| crystal | space group | system | functional | remark | result | experimental value |
|---|---|---|---|---|---|---|
| Li6YLuSb4 (lithium yttrium lutetium antimonide) | C2/m | - | r²SCAN+D3(BJ) | - | volume 20.4 Å³ per atom | - |
| Ca3CdO4 | Pmmm | -1% biaxial strain in the (001) plane | r²SCAN+D3(BJ)-ATM | - | volume 13.2 Å³ per atom | - |
| Ca2FeAgO6 (calcium iron silver oxide) | R-3 | - | r²SCAN | - | density of states within about 0.2 eV of the Fermi level 0.320 states/eV per atom; spin polarisation near the Fermi level -0.14 %; largest spin moment on one atom 2.653 μB | - |
| Ti2GaN | R3m | - | SevenNet-l3i5 (machine-learned potential) | - | volume 13.1 Å³ per atom | - |
| ordered In0.2Al0.8Sb0.8P0.2 | Cm | - | HSE06 | - | shear modulus (Hill average) 33.15 GPa; Young's modulus (Hill average) 83.59 GPa; highest zone-centre vibration of the computed cell 397.3 cm⁻¹; energy of mixing from InAl4Sb5 and InAl4P5 in the Cm structure 28.18 meV/atom; Poisson's ratio (Hill average) 0.261; Vickers hardness (empirical estimate) 5.005 GPa | - |
| AlSn3C3N | Pm | - | GGA-PBEsol | - | hole mass (harmonic mean over directions) 0.319 m_e; shear modulus (Hill average) 89.41 GPa; Young's modulus (Hill average) 222.5 GPa; Poisson's ratio (Hill average) 0.244; Vickers hardness (empirical estimate) 13.50 GPa | - |
| CsPSSe2 | Immm | +0.8% [100] uniaxial strain | r²SCAN+SOC | - | energy relative to the unstrained cell 0.168 meV/atom; uniaxial stress, positive in tension 0.194 GPa | - |
| Ba2ScSbO6 | Fm-3m | (001)-plane biaxial strain: +2.25% | HSE06+BSE | - | binding energy of the lowest direct exciton 0.480 eV; refractive index at 589 nm with excitons 2.160 | - |
| LaIr2Al2B (lanthanum iridium aluminum boride) | P4/mmm | - | SCAN | doubtful: it includes the strain energy of another functional's geometry | energy of formation -0.80 eV per atom | - |
| MoSTe | Cm | +3% [010] uniaxial strain | r²SCAN+D3(BJ) | - | volume 22.4 Å³ per atom | - |
| ordered Mg0.125Zn0.875S0.5Se0.5 | P3m1 | - | r²SCAN | - | hole mass (harmonic mean over directions) 0.485 m_e | - |
| intermetallic Mg4RhAg | P4/mmm | at 4.5 GPa | PBEsol+SOC | - | density of states within about 0.2 eV of the Fermi level 0.281 states/eV per atom | - |
| intermetallic AlNbPt2 | P4/mmm | - | RPA@r²SCAN | - | energy of formation -0.84 eV per atom | - |
| cuprite (red copper oxide) | - | (110)-plane biaxial strain: +1% | rigid-ion Morse (force field) | - | energy relative to the unstrained cell 0.591 meV/atom; mean in-plane stress, positive in tension 0.744 GPa | - |
| BaB2SiS6 | P1 | - | DSH | - | computed band gap 4.33 eV | - |
| Rb2RuClBr5 | I4mm | on the lattice of Cs2RuClBr5 | GGA-PBEsol | - | mean distance to the nearest neighbour 2.714 Å; mean distance from the Rb site to its 12 nearest neighbours 3.708 Å | - |
| NaScAg2Cl6 (sodium scandium silver chloride) | R3 | (0001)-plane biaxial strain: -0.75% | r²SCAN | - | static permittivity 8.8 | - |
| intermetallic Ti4WNi3 | P4/mmm | - | GGA-PBEsol | - | density of states within about 0.2 eV of the Fermi level 1.228 states/eV per atom; shear modulus (Hill average) 53.30 GPa; Young's modulus (Hill average) 145.3 GPa; elastic constant C11 240.9 GPa; elastic constant C12 162.8 GPa; elastic constant C13 141.6 GPa | - |
| ordered Si0.1Ge0.9 | I-4m2 | -1.6% [110] uniaxial strain | Tersoff (force field) | - | energy relative to the unstrained cell 2.070 meV/atom; uniaxial stress, positive in tension -1.838 GPa | - |
| 4H-zinc monosulfide | P63mc | (0001)-plane biaxial strain: +2.4% | HSE06 | - | computed band gap 3.27 eV | unstrained ZnS (4H, P63mc): band gap = 3.85 eV |
| intermetallic BaAuInGa2 | Imm2 | - | r²SCAN | - | electron-phonon coupling constant λ 0.525; electrons' mean free path at 300 K 7.348 nm | - |
| Hf2TiSiO8 | Cmm2 | - | r²SCAN | - | volume 10.7 Å³ per atom | - |
| BaMnGe | P4/nmm | -3% biaxial strain in the (100) plane, other dimensions held | r²SCAN | - | mean distance to the nearest neighbour 2.844 Å; shortest distance from Ba to its first shell of neighbours 3.394 Å; longest distance from Ba to its first shell of neighbours 3.669 Å | - |
| Pd2InSn | P4/mmm | on the lattice of Pd2InAl | N12 | doubtful | mean Fermi velocity 8.061 10⁵ m/s; Drude plasma energy (along c) 6.652 eV | - |
| FeGa2Si | P63/mmc | -3.6% biaxial strain in the (0001) plane, other dimensions held | HISS | - | computed band gap 0.00 eV | - |
| LuInSe2 (lutetium indium selenide) | R3m | - | PET-OMAD-S (machine-learned potential) | without LO-TO splitting | top optical phonon 160 cm⁻¹ | - |
| ordered LiIn0.5Ga0.5S1.5Se0.5 | P1 | - | r²SCAN | - | density 3.493 g/cm³; mean distance to the nearest neighbour 2.363 Å; lattice constant a 5.681 Å; lattice constant b 5.744 Å; lattice constant c 6.752 Å; mean distance from In to its 4 nearest neighbours 2.504 Å | - |
| C15 NbCr2 | Fd-3m | (001) plane strained biaxially by +1.5%, remaining dimensions unchanged | r²SCAN | - | mean distance to the nearest neighbour 2.600 Å; shortest distance from Cr to its first shell of neighbours 2.463 Å; longest distance from Cr to its first shell of neighbours 2.481 Å | - |
| Na2ScPS4 | P2/m | - | HSE06 | - | transverse speed of sound in a polycrystal 3.796 km/s; elastic Debye temperature 466.3 K | - |
| intermetallic NbRuPd | P63/mmc | - | MACE-MPA-0 (machine-learned potential) | - | lowest optical phonon at the zone centre (negative if imaginary) 79.80 cm⁻¹ | - |
| WRuSi2 (tungsten ruthenium silicide) | P-6m2 | - | SCAN | - | energy of formation -0.22 eV per atom | - |
| ordered CaAs0.25P2.75 | P1 | - | HSE06 | - | computed band gap 1.83 eV | - |